Computed values

zincblende gallium phosphide, hydrogen interstitial, C3v-symmetric defect, net charge +1; RPBE at r2SCAN's lattice; defect bond length d_H-P from a single-k-point calculation in the 64-site supercell: 1.424 Å